DFT results

Q: What does r²SCAN give for a Ga atom (bonded to 4 O; 3.84 Å from the defect) at interstitial H (charge -1; as a hydroxyl; nearest metals Zn at 2.4 Å, Zn at 2.5 Å, Zn at 2.5 Å, Ga at 2.5 Å and Zn at 2.9 Å) in amorphous 1:1:2 indium-gallium-zinc oxide (remark: not checked against measurements; a learned potential made the glass; it may ionize in a larger cell; metals trap two of the electrons, and in HSE06 such forms are almost never as stable as charge +1; without the cell's charged background, about 0.2 eV higher per unit of positive charge; with the core hole its sign may differ)?
A: The initial-state Ga 1s core-level binding energy shift relative to the Ga average in the defect-free film is -0.37 eV and the initial-state Ga 1s core-level shift (CLS) from the same atom's binding energy in the pristine structure is 0.03 eV.

Q: What does B2GP-PLYP-D3(BJ)//ωB97X-D3(BJ) give for the gas-phase ion-pair formation e⁻ + ScH(NMe2)2 → Sc(NMe2)2⁺ + H⁻ + e⁻ (remark: not checked against measurements)?
A: The minimum energy thermochemically required for the reaction at 0 K is 7.92 eV.